First-principles data

HSE gives Mn at the B position (Mn(B)) in boron nitride (space group F-43m) (charge 0, spin 2, about D2d symmetry, nucleus: B with 4 N at 1.50 to 1.58 Å, 2.63 Å from the atom with the most spin, mean of 4 alike) (remark: the ground state is unsure) a nuclear quadrupole coupling constant of ¹¹B of 0.32 MHz, an EFG asymmetry parameter η of 0.56, a local spin population from Voronoi analysis of 0.015 electrons, an atomic s spin population ρs (PAW sphere) of 0.002 electrons and a p-projected spin magnetization within the atom's PAW sphere of 0.003 electrons.